Simulation summary

At the r2SCAN meta-GGA level, the (10-10) surface of Sr3PdSn3Bi2 (P-62m) (14.1 Å film) shows an average nearest-neighbor distance of 3.037 Å, a slab thickness between the outermost nuclei of 12.57 Å and a smallest interatomic separation of 2.831 Å. At the r2SCAN meta-GGA level, the CuPt₂SrSi₂ (101̄0) surface (P3̄m1, trigonal) (14.4 Å film) shows an average nearest-neighbor distance of 2.533 Å, a slab thickness between the outermost nuclei of 13.01 Å and a smallest interatomic separation of 2.249 Å. At the DFT (PBEsol) level, a (100) film of WPd3 (about 9 Å thick ({0001} on the underlying hexagonal axes), with Ni for the outermost Pd) shows an average nearest-neighbor distance of 2.495 Å, an out-of-plane distance between the outermost atoms of 6.466 Å and a minimum distance d_min from a substitution site to any atom in the rest of the slab of 2.396 Å. According to r2SCAN meta-GGA, the (110) surface of Ti3Sn (Cmcm) (10.0 Å film) has an average nearest-neighbor distance of 2.720 Å, a slab thickness between the outermost nuclei of 8.587 Å and a smallest interatomic separation of 2.599 Å. At the r2SCAN meta-GGA level, the NiHfGe (101̄0) surface (P6₃mc, hexagonal) (10.5 Å film) shows an average nearest-neighbor distance of 2.474 Å, a slab thickness between the outermost nuclei of 9.411 Å and a smallest interatomic separation of 2.375 Å. At the HSE06 hybrid DFT level, the (110) surface of Ca2Nb2O7 (C2/m) (10.9 Å film) shows an average nearest-neighbor distance of 1.917 Å, a slab thickness between the outermost nuclei of 9.962 Å and a smallest interatomic separation of 1.807 Å. According to HSE06 hybrid DFT, the PbCs₂Cl₂At₂ (1 0 0) surface (I4/mmm, tetragonal) (14.1 Å film) has an average nearest-neighbor distance of 3.185 Å, a slab thickness between the outermost nuclei of 11.53 Å and a smallest interatomic separation of 2.736 Å. At the r2SCAN meta-GGA level, the (010) surface of ZrNbSi (Pnma) (7.2 Å film) shows an average nearest-neighbor distance of 2.638 Å, a slab thickness between the outermost nuclei of 5.409 Å and a smallest interatomic separation of 2.577 Å.